Calculations on beta-tin(IV) nitride (space group P63/m) with r²SCAN+rVV10 yield an average volume per atom of 16.5 Å³/atom.